Simulation summary

r²SCAN ΔSCF on r²SCAN+rVV10 geometries run on surface of dried amorphous SiO2, with exposed Si atoms under strain and 1.4 free OH per square nanometre, C atom (in C5H7O2; bonded to O and 2 C; one of 2 alike) of reacted acetylacetone (enol) (split into C5H7O2 (on Si) and H (on O)), at a coverage of 0.69/nm² (remark: not checked against measurements; one small patch, and a learned potential made the glass; the surface is metastable, as it has a lower form; other products may be lower; less sure, as electrons probably drifted into a level that the hole pulls down) finished: core-level C 1s binding-energy shift (relative to C bonded to O and 2 C in gaseous Hacac, 1.25, 1.43 and 1.50 Å from its heavy neighbours) = 0.75 eV, final-state (screening) part of the C 1s shift (relative to C bonded to O and 2 C in gaseous Hacac, 1.25, 1.43 and 1.50 Å from its heavy neighbours) = -1.02 eV
r²SCAN ΔSCF on r²SCAN+rVV10 geometries run on hydroxylated α-Al2O3(0001), with 15.3 bridging OH per nm², C atom (in C6H17HfN2O; bonded to 2 H, N and C; one of 2 alike) of the adsorbed product of the step O-Hf(NEtMe)3* + H2O → O-Hf(NEtMe)2(OH)* + HNEtMe (earlier: Hf(NEtMe)4 binds at O-H and loses NEtMe as HNEtMe), coverage 0.73 per nm² (remark: not checked against measurements; the product may have lower forms) finished: core-level C 1s binding-energy shift (relative to C bonded to 2 H, N and C in gaseous Hf(NEtMe)4) = -1.33 eV, initial-state part of the C 1s shift (relative to C bonded to 2 H, N and C in gaseous Hf(NEtMe)4) = -0.66 eV, final-state (screening) part of the C 1s shift (relative to C bonded to 2 H, N and C in gaseous Hf(NEtMe)4) = -0.67 eV
PBEsol ΔSCF on r²SCAN+rVV10 geometries run on (NH2 + H)/AlN(10-10) (one Al-NH2 bond per top Al, one N-H bond per top N), C atom (in C2H6Al; bonded to 3 H and Al; one of 2 alike) of the adsorbed product of the step N-H* + AlMe3 → N-AlMe2* + CH4, at a coverage of 1.08/nm² (remark: not checked against measurements; the product may have lower forms) finished: core-level C 1s binding-energy shift (relative to C bonded to 3 H and Al in gaseous AlMe3) = -1.76 eV
PBEsol ΔSCF on r²SCAN+rVV10 geometries run on hydroxyl-covered monoclinic HfO2(-111) with OH densities of 2.3 nm⁻² (terminal) and 2.3 nm⁻² (bridging), C atom (in C6H16HfN2; bonded to 3 H and C; C-C 1.52 Å) of the adsorbed product of the step O-H* + O-Hf(NEtMe)3* → (O)2Hf(NEtMe)2* + HNEtMe (earlier: Hf(NEtMe)4 binds at O-H and loses NEtMe as HNEtMe), at a coverage of 0.76/nm² (remark: not checked against measurements; the product may have lower forms) finished: core-level C 1s binding-energy shift (relative to C bonded to 3 H and C in gaseous Hf(NEtMe)4) = -0.19 eV
HSE06 ΔSCF on r²SCAN+rVV10 geometries run on MgO(111) (hydroxylated, bridging OH: 13.1 nm⁻²), C atom (in C6H18HfN3; bonded to 3 H and N; one of 6 alike) of the adsorbed product of the step O-H* + Hf(NMe2)4 → O-Hf(NMe2)3* + HNMe2, at a coverage of 1.09/nm² (remark: not checked against measurements; the product may have lower forms) finished: core-level C 1s binding-energy shift (relative to C bonded to 3 H and N in gaseous Hf(NMe2)4) = -2.78 eV
r²SCAN ΔSCF on r²SCAN+rVV10 geometries run on bare monoclinic ZrO2(-111), C atom (bonded to O and Mo, and to O of the surface) of intact adsorbed Mo(CO)6, coverage 0.75 per nm² (remark: not checked against measurements) finished: core-level C 1s binding-energy shift (relative to C bonded to O and Mo in gaseous hexacarbonylmolybdenum) = -1.42 eV, initial-state part of the C 1s shift (relative to C bonded to O and Mo in gaseous hexacarbonylmolybdenum) = -0.10 eV, final-state (screening) part of the C 1s shift (relative to C bonded to O and Mo in gaseous hexacarbonylmolybdenum) = -1.32 eV
PBEsol ΔSCF on r²SCAN+rVV10 geometries run on 1 ML H(fcc)/Ru(0001), C atom (in C6H19N2Si, which has no bond to the surface; bonded to 3 H and N; C-N 1.46 Å) of reacted SiMe2(NMe2)2 (turned into C6H19N2Si (with H from the slab, with no bond to the surface)), at a coverage of 0.99/nm² (remark: not checked against measurements; other products may be lower; the hole is probably overscreened in this small cell; a charge-transfer final state, so the main line may lie higher) finished: core-level C 1s binding-energy shift (relative to C bonded to 3 H and N in gaseous SiMe2(NMe2)2, after adding the adsorbate-free surface's work function) = 0.49 eV
PBEsol ΔSCF on r²SCAN+rVV10 geometries run on hydroxylated (0001) slab of wurtzite ZnO (bridging OH: 5.6 nm⁻²), C atom (in C2H5O; bonded to 2 H, O and C) of reacted EtOH (split into C2H5O (on Zn) and H (on O)), at a coverage of 0.92/nm² (remark: not checked against measurements; the slab has an unscreened polarization field; other products may be lower) finished: core-level C 1s binding-energy shift (relative to C bonded to 2 H, O and C in gaseous EtOH) = -2.91 eV
r²SCAN ΔSCF on r²SCAN+rVV10 geometries run on clean TiN(100) surface, C atom (bonded to H, C and N; one of 2 alike) of intact adsorbed 1,3-dimethylimidazol-2-ylidene, at a coverage of 0.86/nm² (remark: not checked against measurements; the hole is probably overscreened in this small cell; a charge-transfer final state, so the main line may lie higher) finished: core-level C 1s binding-energy shift (relative to C bonded to H, C and N in gaseous IMe, after adding the adsorbate-free surface's work function) = -1.52 eV, final-state (screening) part of the C 1s shift (relative to C bonded to H, C and N in gaseous IMe, after adding the adsorbate-free surface's work function) = -2.68 eV
PBEsol ΔSCF on r²SCAN+rVV10 geometries run on clean (110) surface of molybdenum, C atom (bonded to 3 H and O; one of 4 alike) of intact adsorbed Hf(OMe)4, at a coverage of 0.89/nm² (remark: not checked against measurements) finished: core-level C 1s binding-energy shift (relative to C bonded to 3 H and O in gaseous Hf(OMe)4, after adding the adsorbate-free surface's work function) = -1.22 eV
HSE06 ΔSCF on r²SCAN+rVV10 geometries run on β-Si3N4(0001) with 6.0 NH2 and 6.0 NH per nm², C atom (in C5H13O2Si; bonded to 3 H and O; 2.1 Å above the adsorbate-free surface's top heavy atom) of the adsorbed product of the step N-H* + Si(nPr)(OMe)3 → N-Si(nPr)(OMe)2* + MeOH, coverage 0.67 per nm² (remark: not checked against measurements; the product may have lower forms) finished: core-level C 1s binding-energy shift (relative to C bonded to 3 H and O in gaseous Si(nPr)(OMe)3) = -1.67 eV
HSE06 ΔSCF on r²SCAN geometries run on diamond (C), H-Al pair (H_{i}–Al_{C}), charge 0, atom: C with 1 H at 1.10 Å, 3 C at 1.52 to 1.54 Å and 1 Al at 2.01 Å, 1.1 Å from the defect (remark: such values missed their lab check; it made C-H's shift too negative) finished: core-level C 1s binding-energy shift (relative to the perfect crystal) = -0.14 eV
PBEsol ΔSCF on r²SCAN+rVV10 geometries run on clean (111) surface of copper, C atom (bonded to 3 H and Sb; one of 3 alike) of intact adsorbed SbMe3, at a coverage of 1.14/nm² (remark: not checked against measurements) finished: core-level C 1s binding-energy shift (relative to C bonded to 3 H and Sb in gaseous SbMe3, after adding the adsorbate-free surface's work function) = -0.68 eV
r²SCAN ΔSCF on r²SCAN+rVV10 geometries run on Si(100)-(2×1), with one H on each dimer atom, C atom (in C3H7Cl2Si; bonded to 2 H and 2 C) of the adsorbed product of the step Si-H* + Si(nPr)Cl3 → Si-Si(nPr)Cl2* + HCl, coverage 0.85 per nm² (remark: not checked against measurements; the product may have lower forms) finished: core-level C 1s binding-energy shift (relative to C bonded to 2 H and 2 C in gaseous Si(nPr)Cl3) = -1.52 eV, initial-state part of the C 1s shift (relative to C bonded to 2 H and 2 C in gaseous Si(nPr)Cl3) = -0.12 eV, final-state (screening) part of the C 1s shift (relative to C bonded to 2 H and 2 C in gaseous Si(nPr)Cl3) = -1.40 eV
r²SCAN ΔSCF on r²SCAN+rVV10 geometries run on clean amorphous InGaZnO4 surface, C atom (bonded to 2 H, C and Ga; one of 2 alike) of intact adsorbed GaEt3, at a coverage of 0.86/nm² (remark: not checked against measurements; one small patch, and a learned potential made the glass; partly dissociated, with a bond stretched by over 18%; at best metastable, as a reacted form is lower) finished: core-level C 1s binding-energy shift (relative to C bonded to 2 H, C and Ga in gaseous GaEt3) = 0.11 eV, initial-state part of the C 1s shift (relative to C bonded to 2 H, C and Ga in gaseous GaEt3) = 1.12 eV, final-state (screening) part of the C 1s shift (relative to C bonded to 2 H, C and Ga in gaseous GaEt3) = -1.01 eV
RPBE ΔSCF on r²SCAN+rVV10 geometries run on clean (010)-oriented NiSi surface (Pnma convention, b shorter than a and c), C atom (bonded to 3 H and C; one of 2 alike) of intact adsorbed acetylacetone (enol), at a coverage of 0.89/nm² (remark: not checked against measurements; the thin slab distorts; the surface is metastable, as it has a lower form) finished: core-level C 1s binding-energy shift (relative to C bonded to 3 H and C in gaseous Hacac, 1.50 Å from its heavy neighbour, after adding the adsorbate-free surface's work function) = -1.12 eV